a-GaZnO (Ga:Zn = 5:1), Ga atom (neighbours O at 1.82, 1.84, 1.84 and 1.90 Å; H at 2.16 Å; nearest metal Ga at 2.93 Å; 2.16 Å from the defect) at interstitial H (charge 0; as H on metal; nearest metals Zn at 1.9 Å, Ga at 2.2 Å, Ga at 2.8 Å, Ga at 2.9 Å and Ga at 3.0 Å) / LAK on r2SCAN geometries (remark: a learned potential made the glass; the isotropic part lacks core polarization; this form is never the stable one in HSE06) / A_iso(⁶⁹Ga) -101 MHz / smallest-magnitude principal value of the ⁶⁹Ga hyperfine tensor -89.0 MHz / principal ⁶⁹Ga HFCC (middle in magnitude) -106 MHz / ⁶⁹Ga hyperfine principal value (largest in magnitude) -107 MHz
amorphous SiO2 bearing 4.1 OH groups per square nanometer, O atom (bonded to C and Ti; one of 3 alike) of intact adsorbed Ti(OMe)4, θ = 0.69 nm⁻² / r2SCAN+rVV10 (remark: one small patch, and a learned potential made the glass; the surface is metastable, as it has a lower form) / r(O-C) 1.41 Å / r(O-Ti) 1.78 Å / height relative to the topmost heavy atom of the surface before adsorption 1.2 Å